Simulation summary

beta-Si3N4, point defect Ag_Si, charge +1, spin 2, about Cs symmetry, nucleus: Si with 4 N at 1.71 to 1.76 Å, 1.76 Å from the atom with the most spin, the higher in axial coupling's size of 2 such by hybrid DFT (HSE06) (remark: the ground state is unsure; the isotropic part lacks core polarization) -> isotropic ²⁹Si hyperfine coupling a 7.68 MHz, axial ²⁹Si hyperfine coupling b (A∥ = a + 2b) -0.23 MHz
wurtzite AlN, point defect Au_Al, total spin moment of 2 μB in the +2 charge state and 3 μB in the +1 charge state by HSE06 + one-dimensional multiphonon theory (remark: such values missed their lab check badly, and real capture can be far faster) -> direct multiphonon capture cross-section at 300 K (hole capture at charge +1) 2.5e-19 cm², direct multiphonon capture cross-section at 150 K (hole capture at charge +1) 9.3e-22 cm², direct multiphonon capture cross-section at 450 K (hole capture at charge +1) 2.5e-18 cm², direct multiphonon capture coefficient at 300 K (hole capture at charge +1) 2.3e-12 cm³/s, activation energy of the capture cross-section near 300 K (hole capture at charge +1) 0.17 eV
amorphous Ga2O3, Ga atom (bonded to 6 O; 3.11 Å from the defect) at interstitial H (charge -1; as a hydroxyl; nearest metals Ga at 2.5 Å, Ga at 2.5 Å, Ga at 2.8 Å, Ga at 2.9 Å and Ga at 3.1 Å) by DFT (r2SCAN) (remark: such values missed their lab check; a learned potential made the glass; metals trap two of the electrons) -> quadrupole coupling C_Q of ⁷¹Ga 19.2 MHz, field-gradient asymmetry η 0.68
clean GaP(110) surface, reaction Zn (adatom) + Ga (top layer) → Zn (top layer) + Ga (adatom) (an adatom's exchange into the top layer), 1.25 nm² supercell by HSE06-D3(BJ)//r2SCAN+rVV10 (remark: not checked against measurements) -> reaction energy -0.05 eV
isolated neutral P–Cd atom pair, lowest-energy state found, zero impact parameter, as a function of c.m. collision energy by scalar-relativistic CCSD(T) (remark: not checked against measurements) -> distance of closest approach (at 1 eV) 2.087 Å, distance of closest approach (at 10 eV) 1.578 Å, distance of closest approach (at 30 eV) 1.305 Å, distance of closest approach (at 100 eV) 1.021 Å, distance of closest approach (at 300 eV) 0.794 Å, distance of closest approach (at 3000 eV) 0.3749 Å
O-covered W(110) (0.50 ML, threefold sites, 2×1), C atom (in CH3; bonded to 3 H, and to 3 W of the surface) of the adsorbed product of the step InMe3 → InMe2* + Me*, 0.88 nm⁻² coverage by r2SCAN ΔSCF on r2SCAN+rVV10 geometries (remark: its lab check passed, but had no case like this; the product may have lower forms) -> core-level C 1s binding energy (from the Fermi level, calibrated to one measured line) 283.93 eV
amorphous 2:1:1 indium-gallium-zinc oxide, O atom (bonded to 1 In, 1 Ga and 1 Zn; 2.79 Å from the defect) at interstitial H (charge -1; as H on metal; nearest metals Ga at 1.6 Å, In at 2.6 Å, Ga at 2.7 Å, Zn at 2.7 Å and Ga at 2.8 Å) by HSE06 on r2SCAN geometries (remark: such values missed their lab check; a learned potential made the glass; usually not the lowest form at this charge) -> quadrupole coupling C_Q of ¹⁷O 5.81 MHz
alpha-Al2O3 [R-3c], Zn on Al's site next to Zr on Al's site, in its lowest form at each charge by hybrid DFT (HSE06) (remark: its two charges lie on unlike sites or axes; not checked against measurements) -> transition level above valence band (0/-1) 6.64 eV, pressure coefficient of the transition level's height above the valence band (0/-1) 13 meV/GPa, pressure coefficient of the transition level's depth below the conduction band (0/-1) 39 meV/GPa
NiAl [Pm-3m], point defect Cd_Al, element-rich limits at μ_i = μ_i(pure element) or where a vacancy formation energy reaches zero, other compounds neglected by DFT (r2SCAN) (remark: not checked against measurements) -> solution energy (Ni-rich, Cd from bulk Cd) 0.54 eV, solution energy (Al-rich, Cd from bulk Cd) 1.59 eV
the reaction Al(CH3CH(CH2)CH3)(acac)* → Al(acac)* + CH3CH(CH2)CH3* on Al/Ru-terminated RuAl(110), acac: acetylacetonate by rev-vdW-DF2 (remark: this method missed its lab check) -> activation barrier from the adsorbed reactant 1.13 eV
3C-SiC, point defect Sc_Si, 3C polytype, charge 0, spin 1/2, about C3v symmetry, nucleus: C with 4 Si at 1.88 to 1.89 Å, 2.82 Å from the atom with the most spin, mean of 3 alike by hybrid DFT (HSE06) -> principal ¹³C hyperfine value (smallest in size) 5.26 MHz, principal ¹³C hyperfine value (middle in size) 5.54 MHz, principal ¹³C hyperfine value (largest in size) 25.4 MHz, core-polarization part of the isotropic ¹³C hyperfine coupling -7.15 MHz
amorphous In-Zn oxide (In:Zn = 2:1), In atom (bonded to 5 O; 3.74 Å from the defect) at an O vacancy holding one H (charge +1; as H on metal; the missing O was bonded to 4 In; nearest metals In at 1.9 Å, In at 2.4 Å, In at 2.4 Å, In at 2.8 Å and Zn at 3.5 Å) by LAK on r2SCAN geometries (remark: such values missed their lab check, which had only other elements; a learned potential made the glass) -> quadrupole coupling C_Q of ¹¹⁵In 303 MHz
wurtzite Al0.67Sc0.33N(0001) film sandwiched between Ti-terminated TiN(111) electrodes under short-circuit conditions, 8 cation planes thick, ordered alloy with zigzag chains of the rarer cation, rock-salt TiN strained to fit the film, abrupt single-domain model, polarized from bottom to top, with one added N atom in the layer of cation plane 3 from the bottom, one per 55 Å², neutral cell, planes counted from the interface that the polarization points away from by r2SCAN+rVV10 (remark: not checked against measurements; the electrode is strained by up to 5.6%) -> density of states at the Fermi level in cation plane 1 0.075 per eV per cation, density of states at the Fermi level in cation plane 2 0.0045 per eV per cation, density of states at the Fermi level in cation plane 3 0.00077 per eV per cation, density of states at the Fermi level in cation plane 4 0.00013 per eV per cation, density of states at the Fermi level in cation plane 5 0.00023 per eV per cation, density of states at the Fermi level in cation plane 6 0.0011 per eV per cation
reaction [Ga(OH)3–OSi(OH)3]⁻(aq) + H3PO4(aq) (Ga–O cleavage, Ga silicate cluster model), with 3 extra explicit water molecules and 1 M etchant, route where the new group first attaches to the metal by ωB97M-V/SMD//B3LYP-D4 (remark: this method missed its lab check; the change with temperature is unreliable; the metal has fewer neighbors than in many solids, so may react far more easily than its film; the metal may hold too few waters; ωB97M-V's barriers on metals are below measured ones; forms with a further bridge, which can be much lower, were left out) -> Gibbs energy barrier at 80 °C (largest rise from the reactants or any minimum reached first) 37.2 kJ/mol, log10 of the Eyring rate per bond in s⁻¹ (80 °C, 1 mol/L of etchant) 7.4, Gibbs energy barrier at 160 °C (largest rise from the reactants or any minimum reached first) 38.4 kJ/mol, log10 of the Eyring rate per bond in s⁻¹ (160 °C, 1 mol/L of etchant) 8.3
wurtzite GaN, Zn_Ga-Mg_Ga associate, charge-state-specific ground-state geometry by DFT (r2SCAN) (remark: not checked against measurements) -> lowest principal value of the elastic dipole (positive if it expands the crystal) (charge -1, Fermi level at the valence band top) 0.3 eV, middle principal value of the elastic dipole (positive if it expands the crystal) (charge -1, Fermi level at the valence band top) 6.6 eV, highest principal value of the elastic dipole (positive if it expands the crystal) (charge -1, Fermi level at the valence band top) 8.8 eV
baddeleyite (ZrO2), Y_Zr-C_O associate, charge 0, spin 1/2, on the O site with 3 Zr at a mean 2.09 Å, about C1 symmetry, nucleus: Zr with 7 O at 2.04 to 2.28 Å, 3.17 Å from the atom with the most spin by r2SCAN on HSE06 geometries (remark: the isotropic part is numerically unsure by about 3 MHz; the isotropic part lacks core polarization; in a test radical the isotropic part was over 25% off the all-electron value) -> isotropic ⁹¹Zr hyperfine coupling a -14.7 MHz
amorphous 1:3:2 indium-gallium-zinc oxide, O atom (bonded to 2 In and 1 Ga; 2.58 Å from the defect) at an O vacancy holding one H (charge -1; as H on metal; the missing O was bonded to 2 Ga and 1 Zn; nearest metals Ga at 1.6 Å, Zn at 1.7 Å, Ga at 1.9 Å, Ga at 2.9 Å and Zn at 3.4 Å) by LAK on r2SCAN geometries (remark: such values missed their lab check; a learned potential made the glass; it may ionize in a larger cell; metals trap two of the electrons, and in HSE06 such forms are almost never as stable as charge +1) -> quadrupole coupling C_Q of ¹⁷O 3.80 MHz
carbon substituting for oxygen near the interface of amorphous Al2O3 on amorphous InGa3Zn2O8, 1.8 Å from interface 1 on the amorphous InGa3Zn2O8 side by TASK (remark: one site in one model; shallow levels aren't counted; includes a wider rearrangement of the stack; its depth differs with its charge) -> stable charge with the Fermi level at the VBM of amorphous InGa3Zn2O8 6 e, stable charge with the Fermi level at the CBM of amorphous InGa3Zn2O8 2 e
GaN (10-10) surface, otherwise clean, reaction H* + H* → H2(g) (recombinative desorption) at two bonded surface atoms (Sc-H and N-H), 1.32 nm² supercell by r2SCAN+rVV10 -> Bader charge of the reacting Sc atom at the transition state 1.89 e, Bader charge of the reacting N atom at the transition state -1.57 e
V solute atom at the [0001]-tilt Σ7 (21-30) symmetric GB in hexagonal close-packed Ru, solute on the Ru site 1.1 Å away from the interface plane, boundary area of 0.61 nm² per solute atom by DFT (r2SCAN) (remark: this method missed its lab check) -> segregation energy from a substitutional site in bulk Ru (negative if bound) -0.14 eV
AlSb (F-43m) with C replacing 3.12% of the Al atoms (5.4×10²⁰ cm⁻³), ordered doping with neutral centers, lattice parameters constrained to undoped r2SCAN+rVV10 values, excluding spin-orbit coupling by DFT (r2SCAN) (remark: not checked against measurements) -> shift of the valence band edge on doping (aligned at the host's cores) 0.010 eV, spectral weight kept by the valence band edge 97 %, share of the valence band edge on C 0.6 %, shift of the conduction band edge on doping (aligned at the host's cores) -0.013 eV, spectral weight kept by the conduction band edge 79 %, share of the conduction band edge on C 4.6 %
borophosphosilicate glass with three B and two P to 14 Si (modelled as Si28B6P4O75), reaction B-O + CH3OH → B-OCH3 + H-O of one molecule with one B-O bond, at one 1.38 Å bond picked for a low transition state, with the attacked B bonded to 3 O, and the leaving O to 1 B and 1 Si at an angle of 127° to the bond by r2SCAN+rVV10 (remark: barely checked against measurements; the glass is a bond-switching model; probably about 0.2 eV too low, to judge by coupled cluster on molecules) -> transition-state energy (relative to the free gas and the empty glass) 0.30 eV, activation barrier (from the molecule's lowest state beside the bond) 0.98 eV
CO on the Al/Co-terminated (110) surface of CoAl at an initial AlCl coverage of 6.6 nm⁻², supercell area of 0.91 nm² by r2SCAN+rVV10//rev-vdW-DF2 (remark: the same calculation in rev-vdW-DF2 missed its lab check on clean surfaces; the slab's lower magnetic state isn't used) -> adsorption energy (negative if bound) -2.42 eV, change in adsorption energy from the clean surface (positive if weaker) 0.10 eV
CaF2 [Fm-3m], Y_Ca-O_F associate, charge-state-specific ground-state geometry by DFT (r2SCAN) (remark: the supercell may bias an open shell's anisotropy; not checked against measurements) -> slope of the formation energy with tensile biaxial strain in the (001) plane (charge +1, Fermi level at the valence band top, minimum over orientations) -61 meV/%, slope of the formation energy with tensile biaxial strain in the (001) plane (charge +1, Fermi level at the valence band top, maximum over orientations) 1 meV/%, slope of the formation energy with tensile strain under uniaxial stress along [110] (charge +1, Fermi level at the valence band top, minimum over orientations) -20 meV/%, slope of the formation energy with tensile strain under uniaxial stress along [110] (charge +1, Fermi level at the valence band top, maximum over orientations) 0 meV/%